DFT results

We ran HSE06 on r2SCAN geometries on a Zn atom (bonded to 4 O at 1.91 to 2.00 Å) (the higher in coupling of 2 such) in amorphous mixed oxide of indium, gallium and zinc in the atomic proportions 2:1:2 (defect-free quenched configuration #5) (remark: such values missed their lab check; a learned potential made the glass) and found that its quadrupole coupling C_Q of ⁶⁷Zn is -19.1 MHz.